crystal, system, functional, remark, zirconium 3d5/2 core-electron binding energy shift (ΔCEBE) from the same level in the substrate [eV], initial-state term of ΔE_B(Zr 3d5/2) relative to the substrate line [eV], final-state contribution to the Zr 3d5/2 core-level shift relative to the substrate peak [eV]
"hydroxylated monoclinic ZrO2(-111), with 4.5 bridging OH per nm²", "surface Zr atom (bonded to 7 O, and to Cl of the adsorbate; 1.1 Å below the adsorbate-free surface's top heavy atom) beside reacted Si(nPr)Cl3 (split into C3H7Cl2Si (on O and Zr) and Cl (on Zr)), coverage 0.75 per nm²", r2SCAN ΔSCF on r2SCAN+rVV10 geometries, "its lab check passed, but had no case like this; other products may be lower; less sure for a transition metal in a compound", 0.32, 0.33, -0.01